Simulation summary

[r2SCAN+rVV10] hexagonal OsZrP (space group P-62m): formation energy per atom = -1.02 eV atom⁻¹
[DFT (r2SCAN)] Ir2Cd2O7 pyrochlore: formation energy per atom = -1.05 eV atom⁻¹
[DFT (r2SCAN)] tetragonal Zr8Ge7WO32 (space group I-4): formation energy per atom = -2.78 eV atom⁻¹
[DFT (r2SCAN)] orthorhombic Pb7Eu3 (space group Cmmm): formation energy per atom = -0.51 eV atom⁻¹
[r2SCAN+rVV10] orthorhombic Nd3S2I5 (space group Pnma): formation energy per atom = -1.89 eV atom⁻¹
[r2SCAN+rVV10] tetragonal GaZn2CuSe4 (space group I-4): formation energy per atom = -0.69 eV atom⁻¹
[hybrid DFT (HSE06)] SrNb2O6 (space group C2/c): formation energy per atom = -2.89 eV atom⁻¹
[r2SCANh] ilmenite-type ZnGeO3 (space group R-3): formation energy per atom = -1.78 eV atom⁻¹
[DFT (r2SCAN)] tetragonal In4Ba (space group I4/mmm): formation energy per atom = -0.51 eV atom⁻¹
[r2SCAN+rVV10] tetragonal YCa8 (space group I4/mmm): formation energy per atom = 0.05 eV atom⁻¹
[DFT (r2SCAN)] CsNb6S8 (space group P-3): formation energy per atom = -1.36 eV atom⁻¹
[DFT (r2SCAN)] tetragonal AgPd6Ta (space group P4/mmm): formation energy per atom = -0.33 eV atom⁻¹
[r2SCAN+rVV10] orthorhombic TiCuNaS3 (space group Pnma): formation energy per atom = -1.25 eV atom⁻¹
[DFT (r2SCAN)] orthorhombic GaNiTb2 (space group Amm2): formation energy per atom = -0.52 eV atom⁻¹
[r2SCAN0] BaHfSi3O9 (space group P-6c2): formation energy per atom = -3.39 eV atom⁻¹
[DFT (r2SCAN)] trigonal Ce3P2Te (space group P-3m1): formation energy per atom = -1.80 eV atom⁻¹
[r2SCAN+rVV10] antiperovskite InLa3C: formation energy per atom = -0.46 eV atom⁻¹
[DFT (r2SCAN)] La3AgN (space group Cmcm): formation energy per atom = -0.72 eV atom⁻¹
[DFT (r2SCAN)] LaZrIr (space group P4/nmm): formation energy per atom = -0.76 eV atom⁻¹
[hybrid DFT (HSE06)] monoclinic Ga2La4O9 (space group P2_1/c): formation energy per atom = -3.08 eV atom⁻¹
[r2SCAN+rVV10] monoclinic Cu2CsSe3 (space group C2/m): formation energy per atom = -0.39 eV atom⁻¹
[r2SCAN+U] triclinic V25O32 (space group P1): formation energy per atom = -2.36 eV atom⁻¹
[DFT (r2SCAN)] triclinic Ga3In28SbO48 (space group P-1): formation energy per atom = -1.83 eV atom⁻¹
[DFT (LDA)] BaAuGa (space group P63/mmc): formation energy per atom = -0.61 eV atom⁻¹